Simulation summary

formula  symmetry  functional  density of states within about 0.4 eV of the Fermi level [states/eV per atom]
VMoMnFeAl  R3m  DFT (PBEsol)  0.642